Computed values

We ran PBEsol on PtIr (space group Pmmn) and found that its density of states N(E) averaged over approximately EF ± 0.2 eV is 1.102 states/eV per atom, its mean Fermi velocity ⟨vF⟩ is 4.091 10⁵ m/s, its free-carrier plasma energy averaged over all directions is 6.908 eV and its (ρλ)_avg over directions is 5.710 10⁻¹⁶ Ω m².

We ran PBEsol on KRbAuBr3I (space group Pm) and found that its density of states N(E) averaged over approximately EF ± 0.2 eV is 0.355 states/eV per atom, its G_VRH is 6.02 GPa, its Young's modulus E in the Hill approximation is 15.39 GPa, its VRH Poisson's ratio is 0.278, its longitudinal wave velocity of the polycrystalline aggregate is 2.092 km/s and its S-wave velocity of the polycrystalline material is 1.161 km/s.

When ordered ZnS0.25Se0.25Te0.5 (space group Cm) (+1.5% uniaxial strain along [010]) is calculated with Stillinger-Weber (force field), the energy relative to the unstrained structure is 1.764 meV per atom and the uniaxial stress (+ tensile, − compressive) is 1.474 GPa.

When ordered W1.5Mo3.5Ta (space group Immm) is calculated with PBEsol, the longitudinal wave velocity of the polycrystalline aggregate is 5.729 km/s, the S-wave velocity of the polycrystalline material is 3.083 km/s and the θD^el is 409.0 K.

We ran HISS+SOC on Ca2SnTe3 (space group Immm) (+2% uniaxial strain along [010], other dimensions held) and found that its calculated smallest direct gap is 1.698 eV.

We ran PBEsol on ordered AlAs0.5Sb0.5 (space group P-4m2) and found that its lowest zone-center optical phonon frequency (negative if imaginary) is 73.66 cm-1.

We ran GFN1-xTB (tight binding) on Ge3Si2C (space group P3m1) (+0.8% biaxial strain in the (11-20) plane) and found that its density of states N(E) averaged over approximately EF ± 0.2 eV is 0.134 states/eV per atom, its energy relative to the unstrained structure is 0.612 meV per atom and its ⟨σ∥⟩ (tension positive) is 0.559 GPa.

We ran SevenNet-0 (machine-learned potential) on ZrNbN2 (space group P4/mmm) (+2.25% shear strain between [110] and [001]) and found that its lowest zone-center optical phonon frequency (negative if imaginary) is -214.0 cm-1.

When ScRuGa5 (space group P4/mmm) is calculated with WC, the enthalpy of formation is -0.49 eV atom⁻¹.

When Mg4CuAl (space group I422) is calculated with r²SCAN, the ρλ product along [001] is 12.68 10⁻¹⁶ Ω m².

We ran LDA on TaNb2Hg6In3 (space group Cmmm) (remark: doubtful: it includes the strain energy of another functional's geometry) and found that its enthalpy of formation is 0.19 eV atom⁻¹.

When HfRhCo4 (space group F-43m) is calculated with PBEsol, the enthalpy of formation is -0.27 eV atom⁻¹.

We ran HSE06 on Ir2TiAl4 (space group R-3m) and found that its density of states N(E) averaged over approximately EF ± 0.2 eV is 0.231 states/eV per atom.

Experiment gives unstrained MnNi3 (Cu3Au type, Pm-3m) a saturation moment per atom of 1.1 μB (0 K, ordered). When L12 MnNi3 (space group Pm-3m) (+0.8% biaxial strain in the (001) plane) is calculated with PBEsol, the magnetic moment is 1.14 μ_B/atom.

We ran r²SCAN on CrAl4 (space group Im-3m) and found that its theoretical density is 2.925 g/cm^3, its average nearest-neighbor distance ⟨dNN⟩ is 2.452 Å, its length of lattice vector a is 5.663 Å and its mean bond length at the Al site for 2-fold coordination is 2.452 Å.

When BeCN2 (space group I-42d) (at 12 GPa) is calculated with HSE06, the calculated smallest direct gap is 5.706 eV.